1. 1T-PtSe2 (space group P-3m1), P substituting for Se, 5.56% P: vdW-DF-cx (remark: doubtful: the average over energy may be far from the value at the Fermi level itself, and can even change the other way) density of states within about 0.4 eV of the Fermi level 0.256 states/eV per atom